formula & case & method & remark & result \\
\hline
unsupported 4-cation-layer (111) slab cleaved from ferroelectric o-Hf$_{0.5}$Zr$_{0.5}$O$_{2}$ (Pca21) & P ∥ c, alternating Hf/Zr planes, 4 H$_{2}$O(ads) per face and 1 H⁺ moved (P+ face → P− face) per 45 Å² & one-shot HSE06 on r²SCAN+rVV10 orbitals and geometries & not checked against measurements; some molecules are loosely bound and turn easily; sensitive to the arrangement of H; the k-mesh can miss a band edge & electron affinity (from the bulk band edge, polarization's positive face) 0.90 eV; electron affinity (from the bulk band edge, polarization's negative face) 0.29 eV \\
T-phase (P42/nmc) ZrO$_{2}$ (101) film with 5 layers of metal ions and vacuum on both sides & planes indexed in a 3.6 × 3.6 × 5.2 Å lattice, strained by -3% along both in-plane axes, bare surfaces & r²SCAN+rVV10 & not checked against measurements; the k-mesh can miss a band edge & electron affinity (from the bulk band edge, mean of both faces) 3.09 eV \\
a free-standing (011) film of 8 cation layers cut from polar orthorhombic (Pca21) HfO2 & polar axis c, with 1 × (O added as a peroxide) on each face per 37 Å² cell & r²SCAN+rVV10 & not checked against measurements; it may have no barrier to the lower form; only metastable; the k-mesh can miss a band edge & electron affinity (from the bulk band edge, polarization's positive face) 0.97 eV; electron affinity (from the bulk band edge, polarization's negative face) 2.17 eV \\